DFT results

* titanium monosilicide (Pnma, No. 62), C bound to the Si vacancy, 7 Ti and 2 Si around C, counting the energy to form the vacancy, diamond as the C source, removed Si placed in a pure Si reservoir: r²SCAN+rVV10 on rescaled r²SCAN geometries (remark: not checked against measurements) solution energy E_sol excluding zero-point energy 2.05 eV